{"formula": "SrAg2SeTe", "sg": "P3m1", "case": "(11-20) surface, 6.8 Å film", "xc": "r2SCAN meta-GGA", "EA [eV]": 2.97}
{"formula": "ScAl2N3", "sg": "P3m1", "case": "neutral Al vacancy defect (VAl) (site 2 of 4), 48-atom host supercell", "xc": "HSE06 hybrid DFT", "remark": "doubtful", "computed widest DOS gap near the Fermi level EF [eV]": 1.562}
{"formula": "ordered Ba0.5Ca0.5Al2Se2Te2", "sg": "C222", "xc": "r2SCAN meta-GGA", "direction-averaged hole mass mh (harmonic mean) [m0]": 0.635}
{"formula": "MoPd2(100) surface", "sg": "Cmcm", "case": "4.1 Å thick layer", "xc": "r2SCAN meta-GGA", "computed E_gap [eV]": 0.00}
{"formula": "A15 iron", "sg": "Pm-3n", "xc": "r2SCAN meta-GGA", "average DOS within approximately ±0.2 eV of the Fermi level [states/eV per atom]": 0.765, "spin polarisation near the Fermi level [%]": -67.77, "max. atomic spin moment ms [Bohr magnetons]": 2.819, "lab value": "Fe (γ (fcc), Fm-3m): ordered moment = 0.7 μB (for Fe, approximate, metastable γ-Fe at low temperature)"}
{"formula": "D019 MoCo3", "sg": "P6_3/mmc", "case": "Nb-for-Mo substitution (NbMo), 1/6 substitution", "xc": "r2SCAN meta-GGA", "unit cell dimension a [angstrom]": 5.063, "c [angstrom]": 4.106, "⟨d⟩ from the doped site to its 12 NNs [angstrom]": 2.559, "per-atom volume change ΔV/V0 [%]": 0.465}
{"formula": "In3BiTe4(100) surface", "sg": "I4/mmm", "case": "9.4 Å thick layer", "xc": "DFT (PBEsol)", "computed E_gap [eV]": 0.00}
{"formula": "Sc3CoAl5", "sg": "Amm2", "case": "Ni-for-Co substitution (NiCo), 1/4 substitution", "xc": "AM05", "remark": "doubtful: it includes the strain energy of another functional's geometry", "ΔE_sub [eV]": -0.35}
{"formula": "ordered Ga0.2Al0.8As0.2Sb0.8(100) surface", "sg": "Imm2", "case": "4.3 Å thick layer", "xc": "HSE06 hybrid DFT", "valence band maximum below the vacuum level [eV]": 5.62}
{"formula": "BaPt4Al4", "sg": "I4/m", "case": "(101) surface, 8.2 Å film", "xc": "DFT (PBEsol)", "surface formation energy [J/m²]": 1.48}
{"formula": "Ti5Sn3", "sg": "P6_3/mcm", "case": "As-for-Sn substitution (AsSn), 16.7% As substitution", "xc": "HSE06 hybrid DFT", "average DOS within approximately ±0.4 eV of the Fermi level [states/eV per atom]": 0.542}
{"formula": "In4Ga2P3Sb3", "sg": "P1", "case": "Al-for-In substitution (AlIn) (site 2 of 2), 1/8 substitution", "xc": "MS-B86bl", "computed widest DOS gap near the Fermi level EF [eV]": 0.485, "computed gap between the highest occupied and lowest unoccupied levels [eV]": 0.485}